First-principles data

cubic Ba$_{2}$CaUO$_{6}$ (Fm-3m)
functional: r²SCAN+U
ρ: 6.54 g/cm3
energy above the convex hull of competing phases: 27 meV/atom